Computed values

With transition-state theory with Eckart tunneling on PBE0-D3(BJ)//ωB97X-D3(BJ), we obtain for the gas-phase abstraction Cu(P(CH3)3)(acac) + CH3 → Cu(CH3C(O)CHC(CH2)O)(P(CH3)3) + CH4 (acac: acetylacetonate) (remark: not checked against measurements) a log₁₀ of the rate coefficient in cm³ molecule⁻¹ s⁻¹ at 100 °C in the high-pressure limit of -16.1, a log₁₀ of the rate coefficient in cm³ molecule⁻¹ s⁻¹ at 200 °C in the high-pressure limit of -15.5, a log₁₀ of the rate coefficient in cm³ molecule⁻¹ s⁻¹ at 300 °C in the high-pressure limit of -15.1 and a log₁₀ of the rate coefficient in cm³ molecule⁻¹ s⁻¹ at 400 °C in the high-pressure limit of -14.8. Calculations on the ligand-exchange pathway from WO2Cl2 + SiH(CH3)3 to WH(O)2Cl + SiCl(CH3)3 in the gas phase with transition-state theory with Eckart tunneling on r²SCAN-D4//ωB97X-D3(BJ) (remark: not checked against measurements) yield a log₁₀ of the rate coefficient in cm³ molecule⁻¹ s⁻¹ at 100 °C in the high-pressure limit of -25.6, a log₁₀ of the rate coefficient in cm³ molecule⁻¹ s⁻¹ at 200 °C in the high-pressure limit of -23.3, a log₁₀ of the rate coefficient in cm³ molecule⁻¹ s⁻¹ at 300 °C in the high-pressure limit of -21.9 and a log₁₀ of the rate coefficient in cm³ molecule⁻¹ s⁻¹ at 400 °C in the high-pressure limit of -20.8. Calculations on the gas-phase oxidative-addition pathway from Pt(CH3)2(CO)2 + SiH2Cl2 to PtH(SiHCl2)(CH3)2(CO)2 with transition-state theory with Eckart tunneling on r²SCAN-D4//ωB97X-D3(BJ) (remark: the same calculation in ωB97M-V missed its lab check on rates; may be far slower at low pressure) yield a log₁₀ of the rate coefficient in cm³ molecule⁻¹ s⁻¹ at 100 °C in the high-pressure limit of -26.0, a log₁₀ of the rate coefficient in cm³ molecule⁻¹ s⁻¹ at 200 °C in the high-pressure limit of -23.8, a log₁₀ of the rate coefficient in cm³ molecule⁻¹ s⁻¹ at 300 °C in the high-pressure limit of -22.3 and a log₁₀ of the rate coefficient in cm³ molecule⁻¹ s⁻¹ at 400 °C in the high-pressure limit of -21.2. With transition-state theory with Eckart tunneling on PBE0-D3(BJ)//ωB97X-D3(BJ), we obtain for the ligand-exchange pathway from MoI4 + Zn(C2H5)2 to Mo(C2H5)I3 + Zn(C2H5)I in the gas phase (remark: not checked against measurements; overstated, as the saddle lies below the reactants) a log₁₀ of the rate coefficient in cm³ molecule⁻¹ s⁻¹ at 100 °C in the high-pressure limit of -13.9, a log₁₀ of the rate coefficient in cm³ molecule⁻¹ s⁻¹ at 200 °C in the high-pressure limit of -14.3, a log₁₀ of the rate coefficient in cm³ molecule⁻¹ s⁻¹ at 300 °C in the high-pressure limit of -14.5 and a log₁₀ of the rate coefficient in cm³ molecule⁻¹ s⁻¹ at 400 °C in the high-pressure limit of -14.7. Calculations on the gas-phase reaction SiH2(OCH3)2 + H2 → SiH3OCH3 + CH3OH with transition-state theory with Eckart tunneling on ωB97M-V//ωB97X-D3(BJ) (remark: this method missed its lab check on rates) yield a log₁₀ of the rate coefficient in cm³ molecule⁻¹ s⁻¹ at 100 °C in the high-pressure limit of -42.2, a log₁₀ of the rate coefficient in cm³ molecule⁻¹ s⁻¹ at 200 °C in the high-pressure limit of -35.8, a log₁₀ of the rate coefficient in cm³ molecule⁻¹ s⁻¹ at 300 °C in the high-pressure limit of -31.7 and a log₁₀ of the rate coefficient in cm³ molecule⁻¹ s⁻¹ at 400 °C in the high-pressure limit of -28.7. With transition-state theory with Eckart tunneling on PBE0-D3(BJ)//ωB97X-D3(BJ), we obtain for the gas-phase reaction BBr2OCH3 + CH3OH → BBr(OCH3)2 + HBr (remark: the same calculation in ωB97M-V missed its lab check on rates) a log₁₀ of the rate coefficient in cm³ molecule⁻¹ s⁻¹ at 100 °C in the high-pressure limit of -15.3, a log₁₀ of the rate coefficient in cm³ molecule⁻¹ s⁻¹ at 200 °C in the high-pressure limit of -15.2, a log₁₀ of the rate coefficient in cm³ molecule⁻¹ s⁻¹ at 300 °C in the high-pressure limit of -15.2 and a log₁₀ of the rate coefficient in cm³ molecule⁻¹ s⁻¹ at 400 °C in the high-pressure limit of -15.1. With transition-state theory with Eckart tunneling on CCSD(T)//ωB97X-D3(BJ), we obtain for vapor-phase SiF2 insertion into a bond of SiF4 producing SiF3SiF3 (remark: the same calculation in ωB97M-V missed its lab check on rates; may be far slower at low pressure) a log₁₀ of the rate coefficient in cm³ molecule⁻¹ s⁻¹ at 100 °C in the high-pressure limit of -27.3, a log₁₀ of the rate coefficient in cm³ molecule⁻¹ s⁻¹ at 200 °C in the high-pressure limit of -24.4, a log₁₀ of the rate coefficient in cm³ molecule⁻¹ s⁻¹ at 300 °C in the high-pressure limit of -22.5 and a log₁₀ of the rate coefficient in cm³ molecule⁻¹ s⁻¹ at 400 °C in the high-pressure limit of -21.1. Calculations on vapor-phase SiHCl insertion into a bond of WF6 producing W(SiHClF)F5 with transition-state theory with Eckart tunneling on ωB97M-V//ωB97X-D3(BJ) (remark: this method missed its lab check on rates; may be far slower at low pressure) yield a log₁₀ of the rate coefficient in cm³ molecule⁻¹ s⁻¹ at 100 °C in the high-pressure limit of -17.7, a log₁₀ of the rate coefficient in cm³ molecule⁻¹ s⁻¹ at 200 °C in the high-pressure limit of -16.8, a log₁₀ of the rate coefficient in cm³ molecule⁻¹ s⁻¹ at 300 °C in the high-pressure limit of -16.2 and a log₁₀ of the rate coefficient in cm³ molecule⁻¹ s⁻¹ at 400 °C in the high-pressure limit of -15.8. With transition-state theory with Eckart tunneling on ωB97M-V//ωB97X-D3(BJ), we obtain for the gas-phase silylation MoCp2Cl2 + SiH4 → Mo(SiH3)CpCl2 + CpH (remark: not checked against measurements; needs a change of spin, so may be far slower; another path, which needs no crossing of spins, may set the rate) a log10 of the high-pressure rate constant k∞ (cm³ molecule⁻¹ s⁻¹) on the triplet potential energy surface at T = 100 °C of -39.9, a log10 of the high-pressure rate constant k∞ (cm³ molecule⁻¹ s⁻¹) on the triplet potential energy surface at T = 200 °C of -34.1, a log10 of the high-pressure rate constant k∞ (cm³ molecule⁻¹ s⁻¹) on the triplet potential energy surface at T = 300 °C of -30.4 and a log10 of the high-pressure rate constant k∞ (cm³ molecule⁻¹ s⁻¹) on the triplet potential energy surface at T = 400 °C of -27.7. Calculations on the gas-phase ligand exchange MoH(O)2Br + AlH3 → MoH2(O)2 + AlH2Br with transition-state theory with Eckart tunneling on ωB97M-V//ωB97X-D3(BJ) (remark: not checked against measurements; in ωB97M-V at 300 °C it's limited by collisions, so only an upper bound; overstated, as the saddle lies below the reactants; the pair may be trapped as a complex) yield a log₁₀ of the rate coefficient in cm³ molecule⁻¹ s⁻¹ at 100 °C in the high-pressure limit of -9.4, a log₁₀ of the rate coefficient in cm³ molecule⁻¹ s⁻¹ at 200 °C in the high-pressure limit of -9.3, a log₁₀ of the rate coefficient in cm³ molecule⁻¹ s⁻¹ at 300 °C in the high-pressure limit of -9.3 and a log₁₀ of the rate coefficient in cm³ molecule⁻¹ s⁻¹ at 400 °C in the high-pressure limit of -9.3. With transition-state theory with Eckart tunneling on CCSD(T)//ωB97X-D3(BJ), we obtain for the gas-phase protolysis InCp + CH3CH2OH → In(CH3CH2O) + CpH (remark: the same calculation in ωB97M-V missed its lab check on rates; its basis overbinds saddles with such heavy atoms, so the barrier is probably too low) a log₁₀ of the rate coefficient in cm³ molecule⁻¹ s⁻¹ at 100 °C in the high-pressure limit of -23.2, a log₁₀ of the rate coefficient in cm³ molecule⁻¹ s⁻¹ at 200 °C in the high-pressure limit of -21.2, a log₁₀ of the rate coefficient in cm³ molecule⁻¹ s⁻¹ at 300 °C in the high-pressure limit of -20.0 and a log₁₀ of the rate coefficient in cm³ molecule⁻¹ s⁻¹ at 400 °C in the high-pressure limit of -19.1. Calculations on the gas-phase reaction AlCl3 + HBr → AlBrCl2 + HCl with transition-state theory with Eckart tunneling on CCSD(T)//ωB97X-D3(BJ) (remark: the same calculation in ωB97M-V missed its lab check on rates; overstated, as the saddle lies below the reactants; its basis overbinds saddles with such heavy atoms, so the barrier is probably too low) yield a log₁₀ of the rate coefficient in cm³ molecule⁻¹ s⁻¹ at 100 °C in the high-pressure limit of -12.6, a log₁₀ of the rate coefficient in cm³ molecule⁻¹ s⁻¹ at 200 °C in the high-pressure limit of -12.7, a log₁₀ of the rate coefficient in cm³ molecule⁻¹ s⁻¹ at 300 °C in the high-pressure limit of -12.7 and a log₁₀ of the rate coefficient in cm³ molecule⁻¹ s⁻¹ at 400 °C in the high-pressure limit of -12.7.